Formula  Space group  Method  Result
Ba<sub>2</sub>AgIn<sub>3</sub>Al<sub>4</sub>  P-4m2, No. 115  r2SCAN  colour CIELAB (L*) 81; colour CIELAB (a*) 1; colour CIELAB (b*) -1; colour CIELAB (C*) 2
Hf2Ta3Ir  P63/mmc  r2SCAN  calculated band gap 0.00 eV
melilite-type Pb<sub>2</sub>ZnSi<sub>2</sub>O<sub>7</sub>  -  r2SCAN  electron mass (in the ab plane) 0.41 m_e; electron mass (along c) 0.36 m_e
Y<sub>3</sub>InS<sub>6</sub>  Pnnm, No. 58  r2SCAN  mean Bader charge (Y) 2.03 e; mean Bader charge (In) 1.44 e; mean Bader charge (S) -1.26 e
YbPd<sub>2</sub>Al<sub>3</sub>  P6/mmm, No. 191  r2SCAN  states at the Fermi level 1.04 per eV per atom
BaBeO<sub>2</sub>  P3<sub>1</sub>21, No. 152  r2SCAN  energy above hull 160 meV/atom; cohesive energy 5.64 eV/atom; density 5.32 g/cm³
Cs<sub>2</sub>SiSe<sub>4</sub>  C2/m, No. 12  r²SCAN+rVV10  mean Bader basin volume (Cs) 39.2 Å³; mean Bader basin volume (Si) 8.4 Å³; mean Bader basin volume (Se) 38.6 Å³
VWF<sub>6</sub>  R-3, No. 148  r²SCAN+U  bulk modulus 27 GPa
KDyS2  R-3m  r²SCAN+rVV10  elastic constant (C11) 105 GPa; elastic constant (C12) 27.2 GPa; elastic constant (C13) 28.0 GPa; elastic constant (C33) 81.1 GPa; elastic constant (C44) 32.4 GPa; elastic constant (C14) 11.5 GPa
Sr<sub>2</sub>AgGa<sub>3</sub>  Fmmm, No. 69  r2SCAN  nearest neighbours (Ga–Ga) 2.50 Å; nearest neighbours (Ag–Ga) 2.67 Å; nearest neighbours (Sr–Ag) 3.34 Å
Ta4NbMn  P4/mmm  r2SCAN  resistivity times mean free path along worst axis 19.7 ×10⁻¹⁶ Ω m²
Sn<sub>2</sub>Se<sub>2</sub>S  Immm, No. 71  r²SCAN+rVV10  plasma frequency 3.56 eV; rms Fermi velocity 6.05 ×10⁵ m/s; resistivity times mean free path 25.1 ×10⁻¹⁶ Ω m²; lowest plasma frequency 2.67 eV; highest plasma frequency 4.67 eV; resistivity times mean free path along best axis 16.2 ×10⁻¹⁶ Ω m²